Calculated properties

AM05 run on Ti3C2N [Immm, no. 71], P = 3 GPa finished: density of states within about 0.2 eV of the Fermi level = 0.262 states/eV per atom
DFT-LDA run on GaPbBi2 [Fm-3m] (remark: doubtful) finished: density of states within about 0.2 eV of the Fermi level = 0.648 states/eV per atom, mean Fermi velocity = 9.446 10⁵ m/s